First-principles data

According to DFT (r2SCAN), Ir2Ga in Cmc2_1, no. 36 has an abs. cross section per particle volume (small sphere in water, 400–700 nm) of 11 μm²/μm³ and an abs. cross section per particle volume (small sphere in water, 700–1350 nm) of 3.4 μm²/μm³.

According to DFT (r2SCAN), Mg5PdAg2 in Pbam, no. 55 has a bulk modulus B_0 of 65 GPa.

According to r²SCAN+rVV10 shifted to the HSE06 gap, Cs3GeAsSe5 in P2_1/c, no. 14 has a real part of the refractive index at 589 nm with the electric field 4° off the a axis of 2.29, a refractive index n_b at 589 nm of 2.51 and a principal refractive index at 589 nm (axis nearly normal to the ab plane) of 2.54.

According to DFT (r2SCAN), PaTcO5 in C2/c has a ρλ figure of merit along the worst transport axis of 80.0 ×10⁻¹⁶ Ω m² and a spin polarization P of the electric current of 100 %.

At the DFT (r2SCAN) level, NbNi6Te2 in I4mm shows an electronic DOS at the Fermi energy of 0.56 per eV per atom.

At the DFT (r2SCAN) level, La3Pd2Zn2Si4 in Immm, no. 71 shows an ε_2^inter(0.5 eV) of 68, an ε_2^inter(0.75 eV) of 36, an ε_2^inter(1 eV) of 18, an ε_2^inter(1.25 eV) of 14, an ε_2^inter(1.5 eV) of 15 and an ε_2^inter(2 eV) of 14.

At the r²SCAN+rVV10 level, Cs4SnSiSe6 in Cm, no. 8 shows an EFG tensor eigenvalue V_zz for Sn of -12.3 ×10²¹ V/m², a tin electric field gradient (EFG) asymmetry parameter of 0.83, an EFG tensor eigenvalue V_zz for Si of -3.31 ×10²¹ V/m² and a silicon electric field gradient (EFG) asymmetry parameter of 0.75.

According to DFT (r2SCAN), MnCoNiSb in F-43m, no. 216 has a CIE L* of 77, a redness (a*) of 4, a b* coordinate in CIELAB colour space of 6 and a CIELAB chroma C* of 7.

At the DFT (r2SCAN) level, Ac6SbO12 in R-3 shows a total spin magnetic moment with spin-orbit coupling of 0.78 μB per formula unit.

According to DFT (r2SCAN), Cr3Si-type Mo3Al has an abs. cross section per particle volume (small sphere in water, 400–700 nm) of 9.2 μm²/μm³ and an abs. cross section per particle volume (small sphere in water, 700–1350 nm) of 3.4 μm²/μm³.

According to r²SCAN shifted to the HSE06 gap, SrPmAl3O7 in Cmm2, no. 35 (remark: 4f levels left out) has a photon energy at which the direct absorption coefficient reaches 1 μm⁻¹ of 6.26 eV, a computed optical absorption onset relative to E_g of 0.30 eV, a photon energy at which the direct absorption coefficient reaches 10 μm⁻¹ of 7.04 eV, a coefficient of direct absorption for 589 nm light of 0.00 per μm and an ideal solar conversion efficiency of a 0.5 micron thick PV cell without phonon-assisted absorption of 0.0 %.

According to DFT (r2SCAN), MoMn3B4 in Pm, no. 6 has a G-modulus of 183 GPa, a Young's modulus of 438 GPa, a Poisson coefficient of 0.20, a mass density of 6.97 g/cm³, a modulus of hydrostatic compression of 241 GPa and a universal anisotropy index (5G_V/G_R + K_V/K_R − 6) of 0.15.